PBE+rVV10L gives substitutional Al on the Zn site (Al_Zn) in LiNbO3-type zinc metatitanate (12.5% Al doping) a net spin moment of the cell of 0.999 μB and a largest spin moment on one atom of 0.207 μB.
r2SCAN gives a neutral Mg-site vacancy (V_Mg) in hexagonal MgNa6O4 (P6_3mc) (calculated in a cell of 44 atoms) a net spin moment of the cell of 2 μB and a largest spin moment on one atom of 0.632 μB.
PBEsol gives substitutional Ba on the La site (Ba_La) in tetragonal ClLaTe (P4/nmm) (25% Ba doping) (remark: doubtful) a net spin moment of the cell of 0.128 μB and a largest spin moment on one atom of 0.025 μB.
PBEsol predicts that a neutral Si-site vacancy (V_Si) in willemite-II silicon nitride (calculated in a cell of 28 atoms) has a net spin moment of the cell of 4 μB and a largest spin moment on one atom of 0.435 μB.
PBEsol predicts that neutral B on the Al site (B_Al) in monoclinic Al2B6Fe (C2/m) (calculated in a cell of 27 atoms) (remark: doubtful) has a net spin moment of the cell of 5.821 μB.
PBEsol predicts that substitutional C on the N site (C_N) (site 3 of 6) in triclinic ordered Ga0.5Al0.5N (P1) (substituted fraction x = 1/12) (remark: doubtful: it relaxed to a cell whose proportions differ from the given one's by over 8%) has a net spin moment of the cell of 0.856 μB and a largest spin moment on one atom of 0.227 μB.
r2SCAN gives a neutral Zn vacancy in Na2Zn2O3 (P21/c) (28-atom cell) a net spin moment of the cell of 2 μB and a largest spin moment on one atom of 0.324 μB.
PBE predicts that substitutional Al on the Si site (Al_Si) in 2H-silicon carbide (12.5% Al doping, -0.5% biaxial strain in the (0001) plane) (remark: doubtful) has a net spin moment of the cell of 0.256 μB and a largest spin moment on one atom of 0.039 μB.
PBE gives substitutional Cd on the In site (Cd_In) in tetragonal Al2InP3 (I-4m2) (substituted fraction x = 1/5) (remark: doubtful) a net spin moment of the cell of 0.000 μB and a largest spin moment on one atom of 0.000 μB.
RPBE gives K substituting for Ba in Ba2BiTaO6 (R-3) (1 in 6) (remark: doubtful) a net spin moment of the cell of 0.326 μB and a largest spin moment on one atom of 0.028 μB.
revPBE gives substitutional Ni on the Cu site (Ni_Cu) in roquesite (copper indium sulfide) (substituted fraction x = 1/8) a net spin moment of the cell of 1.074 μB and a largest spin moment on one atom of 0.761 μB.
PBE gives a neutral Zn-site vacancy (V_Zn) in chalcopyrite zinc silicon phosphide (calculated in a cell of 32 atoms) (remark: doubtful: the moment doesn't fit the electron count, so bands are partly filled on this k-mesh) a net spin moment of the cell of 0.593 μB and a largest spin moment on one atom of 0.058 μB.
LDA predicts that a neutral Ga vacancy in GaAlP2 (P-4m2) (32-atom cell) (remark: doubtful: the moment doesn't fit the electron count, so bands are partly filled on this k-mesh) has a net spin moment of the cell of 1.667 μB and a largest spin moment on one atom of 0.119 μB.
PW91 predicts that substitutional B on the Si site (B_Si) in quartz (silicon dioxide) (P3_221) (11.1% B doping) has a net spin moment of the cell of 1 μB and a largest spin moment on one atom of 0.146 μB.
PBEsol gives substitutional O on the N site (O_N) in rhombohedral strontium nitride iodide (R-3m) (substituted fraction x = 1/7) (remark: doubtful) a net spin moment of the cell of 0.382 μB and a largest spin moment on one atom of 0.009 μB.
PBEsol gives substitutional Sb on the Ti site (Sb_Ti) in orthorhombic O9Pb3Ti2Zr (Cmm2) (substituted fraction x = 1/4) a net spin moment of the cell of 1 μB and a largest spin moment on one atom of 0.259 μB.